Crystal; Symmetry; Theory; Result; observed
lanthanum ferrite; R-3c; DFT-PBEsol; net magnetic moment μ 0.57 μB per atom; LaFeO3 (orthorhombic perovskite, Pnma): saturation moment per atom 0.0088 μB (single crystal, in a saturating field, weak ferromagnetic moment of canted antiferromagnet, bulk)
MgFe6Ge6; P6/mmm; DFT-r2SCAN; "density ρ 7.34 g/cm3; decomposition energy (negative if stable) 25 meV/atom; E_coh 4.14 eV/atom; DOS at EF 0.24 per eV per atom"; density 7.3 g/cm³